Computed values

1. tetragonal CuAl2 (110) on a cubic ZnSe (100) substrate: r2SCAN+rVV10 (remark: this method failed a lab check: work of separation) separation work 0.969 J/m2